Calculated properties

Task: estimate the r²SCAN+rVV10 result for P42/nmc-phase Hf0.5Zr0.5O2 with 12.5% Al and 6.25% Ti cation substitution, compensated by vacancies on 3.12% of the O sites (cell and ions relaxed to zero stress, single Hf13Zr13Al4Ti2O62 SQS cell) (remark: not checked against measurements; the tetragonal cell is distorted, and is tetragonal only on average).
Answer: Hill-averaged bulk modulus 87 GPa and shear modulus G (VRH) 32 GPa

Q: What does transition-state theory on rev-vdW-DF2//r²SCAN+rVV10 (no better than guessing on published processes) give for the initial uptake of (1,3-cyclohexadiene)(p-cymene)ruthenium after the inhibitor (dimethylamino)trimethylsilane (100 Pa; a full layer wherever it stays) on clean Ru(0001) compared with amorphous SiO2 with an OH density of 4.1 nm⁻² (precursor pressure of 10 Pa) (remark: this method missed its lab check on sticking probabilities; first steps on ideal surfaces, not a film's selectivity; one patch of a glass that a learned potential made; the limits are for a further step that takes 1 s or no time; the slab has a lower form; this approach missed its lab check on selectivity; uptake on Ru(0001) is rough; uptake on SiO2 is rough)?
A: The lower bound on the uptake rate on Ru(0001) relative to that on SiO2 at 150 °C, as log10 is 20.4, the lower bound on the uptake rate on Ru(0001) relative to that on SiO2 at 250 °C, as log10 is 16.5, the upper limit of log10 of the uptake rate on Ru(0001) over that on SiO2 at 150 °C is 23.7 and the upper limit of log10 of the uptake rate on Ru(0001) over that on SiO2 at 250 °C is 21.7.

Q: What does DFT-HSE06 give for Mg on Si's site next to interstitial H in 4H-SiC [P63mc] (4H polytype, charge +1, spin 1, on the quasi-cubic site of Si, about Cs symmetry, nucleus: H with 1 C at 1.09 Å, part of the defect, 4.47 Å from the atom with the most spin)?
A: The smallest-magnitude principal value of the ¹H hyperfine tensor is -1.23 MHz, the middle principal ¹H HFC value by magnitude is -3.30 MHz and the largest-magnitude principal value of the ¹H hyperfine tensor is -3.50 MHz.

Q: What does HSE06-D3(BJ)//r²SCAN+rVV10 give for the reaction N-H* + Mo(cht)(CO)3 → N-Mo(CO)3(cht·H)* (Mo(cht)(CO)3 = tricarbonyl(cycloheptatriene)molybdenum) on a-Si3N4 with 4.3 NH2/nm² and 4.3 NH/nm² (supercell area of 1.16 nm²) (remark: not checked against measurements; its edge-sharing tetrahedra may be unusually reactive; one patch of a glass that a learned potential made; the slab has a lower form)?
A: The energy change of reaction from isolated reactants to adsorbed products is 0.19 eV.